At the DFT-HSE06 level, P_{C} in PbCO2Cl in C2/m (on 1 of 8 sublattice sites) (remark: doubtful: the cell's symmetry or starting geometry may have kept it from a lower structure) shows an avg. dopant–NN distance (2 neighbors) of 1.500 Å.
According to DFT-PBEsol, Hf2AsP in R3m (remark: without LO-TO splitting) has a highest phonon wavenumber at q = 0 (without LO–TO splitting) of 386 cm^-1.